First-principles data

Calculations on Cs₂Hg₃Sn₂S₈ (P1̄) with r²SCAN+rVV10 yield a C24 of -4.6 GPa, a C25 of -0.7 GPa, a C26 of -4.9 GPa, a C34 of 5.9 GPa, a C35 of 0.0 GPa and a C36 of 0.5 GPa.